Computed values

We ran HSE06 on r2SCAN geometries on an O atom (bonded to 3 In and 1 Ga; 2.85 Å from the defect) at an O vacancy holding two H (charge 0; as two H on metals; the missing O was bonded to 2 Ga and 1 Zn; nearest metals Ga at 1.9 Å, Zn at 2.1 Å, Ga at 2.2 Å, In at 3.4 Å and Ga at 3.7 Å) in amorphous InGaZnO4 with a low mass density of 5.24 g cm⁻³ (remark: such values missed their lab check; a learned potential made the glass; the sign means little, as η is near 1) and found that its ¹⁷O quadrupolar coupling constant C_Q is -2.00 MHz.